Task: estimate the DD-PBE0 result for hydrogen interstitial defect in a-In-Ga-O, In/Ga = 2/1 (180-atom model no. 5, EF = E_CBM, chemical potential from ½H2) (remark: a learned potential made the glass; not checked against measurements; includes a lasting rearrangement of the glass).
Answer: formation energy at the most stable site (charge -1, as a hydroxyl beside two trapped electrons) 0.24 eV

Q: What does r²SCAN+rVV10 give for the reaction O-H* + MoO2Cl2 → O-MoO2Cl* + HCl at a full inhibitor layer of butanethiol (bound by BuSH + OH* → C4H9S* + H2O; 2.7 per nm²) on amorphous TiO2 with 4.1 OH per nm² (1.46 nm² cell) (remark: not checked against measurements; one patch of a glass that a learned potential made; other bonds change too; the separated products may be too high)?
A: The reaction energy (from the separated reactants to the separated products) is -0.41 eV.

Task: estimate the GGA-PBEsol result for wurtzite AlN containing 4.17 at.% boron relative to total cations ((0001) epitaxial film, -3% biaxial strain, alloy modeled by one Al46B2N48 SQS) (remark: not checked against measurements).
Answer: static permittivity perpendicular to c (at fixed strain) 7.98 and static permittivity along c (at fixed strain) 9.43

Q: What does rev-vdW-DF2 give for an antiparallel SnS2-on-HfS2 bilayer along the AbC AcB → AbC BaC sliding path (stacking notation starts at the bottom, capitals mark anions, common in-plane lattice imposed on the layers) (remark: not checked against measurements; sensitive to the choice of valence shells)?
A: The interlayer binding energy (in AbC AcB stacking) is 17.74 meV/Å², the sliding barrier (out of AbC AcB stacking) is 19.87 meV per unit cell, the sliding barrier per area (out of AbC AcB stacking) is 1.727 meV/Å², the sliding barrier (out of AbC BaC stacking) is 8.44 meV per unit cell and the peak interlayer shear stress (out of AbC AcB stacking) is 375 MPa.

Task: estimate the r²SCAN result for a fluorine interstitial defect in bixbyite indium oxide [Ia-3, cubic] (charge-state-specific ground-state geometry) (remark: the supercell may bias an open shell's anisotropy; not checked against measurements).
Answer: slope of the formation energy with tensile biaxial strain in the (001) plane (charge 0, minimum over orientations) -115 meV/%, slope of the formation energy with tensile biaxial strain in the (001) plane (charge 0, maximum over orientations) -48 meV/%, slope of the formation energy with tensile strain under uniaxial stress along [110] (charge 0, minimum over orientations) -78 meV/% and slope of the formation energy with tensile strain under uniaxial stress along [110] (charge 0, maximum over orientations) 0 meV/%

Task: estimate the HSE result for a chlorine interstitial defect in B-niobium pentoxide [C2/c, monoclinic].
Answer: distance from the Cl atom to its nearest neighbour, O (charge +5) 1.49 Å, distance from the Cl atom to its nearest neighbour, O (charge +1) 1.72 Å and distance from the Cl atom to its nearest neighbour, Nb (charge -1) 2.45 Å

Task: estimate the RPBE on rescaled r²SCAN geometries result for a freestanding 0.64-nm-thick (001)-oriented thin film of rhodium silicide [Pnma, orthorhombic] (8 atomic layers thick, Si surface and Rh subsurface layers on each side, 0.93 Å apart before relaxation) (remark: this method missed its lab check on elements' work functions).
Answer: work function 4.74 eV

Task: estimate the RPBE-D3//r²SCAN+rVV10 result for Co(CO)3(NO)/Si(100)-(2×1)-H (one H bonded to each dimer atom) (adsorbed without dissociation, 0.85/nm²) (remark: not checked against measurements; at best metastable, as a reacted form is lower in r2SCAN+rVV10).
Answer: adsorption energy (negative if bound) -0.28 eV

Task: estimate the rev-vdW-DF2 result for the reaction Ru(Me-amd)(CO)* → Ru(Me-amd)* + CO* on Ru(10-15) (Me-amd: N,N'-dimethylacetamidinate) (remark: this method missed its lab check).
Answer: activation barrier from the adsorbed reactant 0.15 eV

Task: estimate the r²SCAN with half a core hole result for an O atom (of a hydroxyl; neighbours In at 2.11 Å (which has 5 O), In at 2.14 Å (6 O); H at 0.988 Å; 0.99 Å from the defect) at interstitial H (charge +1; as a hydroxyl; nearest metals In at 2.4 Å, In at 2.6 Å, In at 2.8 Å, In at 2.9 Å and In at 3.4 Å) in amorphous In-Ga-Zn oxide (In:Ga:Zn = 3:1:2) (1 eV broadening, energy scale calibrated to ZnO's measured peak) (remark: not checked against measurements; a learned potential made the glass).
Answer: peak cross-section of the O K-edge absorption (1st of 3 peaks) 0.74 Mb, peak cross-section of the O K-edge absorption (2nd of 3 peaks) 1.22 Mb and peak cross-section of the O K-edge absorption (3rd of 3 peaks) 1.01 Mb

Task: estimate the r²SCAN ΔSCF on r²SCAN+rVV10 geometries result for a Ta atom (in C12H29N3Ta; bonded to 3 N, and to 2 Si and Ti of the surface) of reacted Ta(NtBu)(NEt2)3 (split into C12H29N3Ta (on Si and Ti) and C4H10N (on Si and Ti)) on TiSi2(001) (Strukturbericht C54, clean surface) (coverage = 0.64/nm2) (remark: not checked against measurements; the thin slab distorts; the surface is metastable, as it has a lower form; other products may be lower; less sure for a transition metal in a compound).
Answer: core-level Ta 4f7/2 binding-energy shift (relative to Ta bonded to 4 N in gaseous Ta(NtBu)(NEt2)3, after adding the adsorbate-free surface's work function) -1.73 eV, initial-state part of the Ta 4f7/2 shift (relative to Ta bonded to 4 N in gaseous Ta(NtBu)(NEt2)3, after adding the adsorbate-free surface's work function) 0.54 eV and final-state (screening) part of the Ta 4f7/2 shift (relative to Ta bonded to 4 N in gaseous Ta(NtBu)(NEt2)3, after adding the adsorbate-free surface's work function) -2.27 eV

Task: estimate the LAK on r²SCAN geometries result for an H atom (of a hydroxyl; nearest O at 1.019 and 1.58 Å; its O has Ga at 1.87 Å (which has 4 O), In at 2.07 Å (6 O)) at interstitial H (charge +1; as a hydroxyl; nearest metals Ga at 2.4 Å, In at 2.6 Å, In at 2.9 Å, In at 2.9 Å and In at 3.1 Å) in amorphous In-Ga-Zn oxide (In:Ga:Zn = 3:2:1) (remark: such values missed their lab check, which had only other elements; a learned potential made the glass; includes a lasting rearrangement of the glass).
Answer: quadrupole coupling C_Q of ²H 0.149 MHz and field-gradient asymmetry η 0.13

Task: estimate the r²SCAN+rVV10 result for polar orthorhombic (Pca21) ZrO2 with Ti on 6.25% of the cation sites ((001) film at +3% biaxial strain, one quasi-random Zr30Ti2O64 cell, uniform polarization reversal with the polar and spacer layers swapping roles) (remark: not checked against measurements).
Answer: energy of the reversed state relative to the start, with the dopants left in place 0.0 meV per formula unit and spontaneous polarization (half the charge switched along c) 35.0 μC/cm²

Task: estimate the LAK on r²SCAN geometries result for an O atom (bonded to 2 Ga and 1 Zn at 1.78 to 1.98 Å) in InGaZnO4 in the amorphous state (pristine structure from quench run 8) (remark: such values missed their lab check; a learned potential made the glass).
Answer: quadrupole coupling C_Q of ¹⁷O 4.10 MHz

Q: What does r²SCAN give for monoclinic ZrO2, space group P21/c, with Si substituted on 6.25% of the cation sublattice (polar-phase (001) in-plane lattice, ε∥ = -1%, this phase in its lowest-energy epitaxial orientation, single quasirandom Zr30Si2O64 supercell) (remark: not checked against measurements; the monoclinic phase is strongly distorted)?
A: The mean static permittivity (at fixed strain) is 19.5, the static permittivity normal to the film (at fixed strain, with its long axis along the film's normal and its twofold axis in the film's plane) is 17.5, the mean optical permittivity is 4.73, the lowest principal static permittivity (at fixed strain) is 16.9, the middle principal static permittivity (at fixed strain) is 18.7 and the highest principal static permittivity (at fixed strain) is 22.8.

Task: estimate the r²SCAN+rVV10//rev-vdW-DF2 result for CH3C(O)O* on Mo(321) (remark: the same calculation in rev-vdW-DF2 missed its lab check).
Answer: formation energy (against CH4(g), H2O(g) and H2(g)) -0.09 eV

Task: estimate the r²SCAN on r²SCAN+rVV10 geometries result for an N atom (in C6H18HfN3; bonded to 2 C and Hf; accepting an H bond from N; one of 3 alike) of the adsorbed product of the step N-H* + Hf(NMe2)4 → N-Hf(NMe2)3* + HNMe2 on (111) surface of TiN with a full NH overlayer where the next nitrogen layer would lie (coverage = 1.08/nm2) (remark: an idealized termination; the product may have lower forms; the hole is probably overscreened in this small cell).
Answer: Bader charge of N (with the core hole, counting its charge) -1.19 e and adsorbate's gain of Bader electrons with the core hole (which overstates the charge transfer) 0.39

Q: What does HISS give for regular O atom near the a-HfO2/a-InGaZnO4 interface (3.1 Å into the amorphous HfO2 from interface 1, total charge +1, reaction: O-H → H on another O, sought towards the channel's middle) (remark: one path at one site in one model; not checked against measurements)?
A: The forward barrier is 0.25 eV, the reverse barrier is 0.67 eV and the reaction energy (final less initial state) is -0.42 eV.

Q: What does dielectric-dependent range-separated hybrid r²SCAN give for the Zr_Mo-V_Te defect pair in a free-standing 2H-MoTe2 monolayer (remark: such values missed their lab check)?
A: The transition level above valence band (+1/0) is 0.13 eV, the transition level below conduction band (+1/0) is 1.78 eV, the transition level relative to the vacuum level (+1/0) is -5.27 eV, the transition level above valence band (0/-1) is 0.75 eV, the transition level below conduction band (0/-1) is 1.15 eV and the transition level relative to the vacuum level (0/-1) is -4.65 eV.

Q: What does RPBE give for Ni at the Σ5 (210)[001] symmetric tilt grain boundary in fcc Cu (one solute atom per 0.86 nm²) (remark: the same calculation in r2SCAN missed its lab check)?
A: The segregation energy from a substitutional site in bulk Cu (negative if bound) (most stable site) is 0.00 eV.

Q: What does r²SCAN+rVV10 give for ZrO2 + 18.8 at.% Dy (cation basis), orthorhombic Pbca, antipolar, with 4.69% of O sites empty to balance the dopant charge (stress-free, Zr26Dy6O61 SQS supercell, one configuration) (remark: not checked against measurements; the antipolar phase is strongly distorted; a more distorted form of the stress-free antipolar phase is lower; 4f levels left out)?
A: The calculated band gap (counting any defect levels) is 3.88 eV.

Q: What does PW6B95-D3(BJ)//ωB97X-D3(BJ) give for the gas-phase reaction Ru(C2H5)Cp(CO)2 + cyclo[CH2SiH2CH2SiH2] → Ru(CH2SiH2CH2SiH2CH2CH3)Cp(CO)2 (second reactant: a molecular model of a carbosilane ring of two Si; surface modeled: a low-k organosilicate) (remark: not checked against measurements)?
A: The reaction enthalpy at 298 K is -83.5 kJ/mol.

Q: What does HSE06-D3(BJ)//r²SCAN+rVV10 give for the reaction [C4H10N]H* + Hf(NMe2)4 → [C4H10N]Hf(NMe2)3* + HNMe2 (Hf(NMe2)4 = tetrakis(dimethylamido)hafnium) at a full inhibitor layer of butylamine (bound by BuNH2 → C4H11N*; 1.7 per nm²) on amorphous Si3N4 with 4.3 NH2 and 4.3 NH per nm² (1.16 nm² cell) (remark: not checked against measurements; its edge-sharing tetrahedra may be unusually reactive; one patch of a glass that a learned potential made; other bonds change too; the slab has a lower form)?
A: The reaction energy (from the separated reactants to the adsorbed products) is -1.39 eV and the reaction energy (from the separated reactants to the separated products) is -1.07 eV.

Task: estimate the r²SCAN-D4//ωB97X-D3(BJ) result for vapor-phase BH(NH3) splitting into neutral BH and NH3 fragments (remark: not checked against measurements; a ground state's spin is unsure).
Answer: bond dissociation energy at 0 K 1.15 eV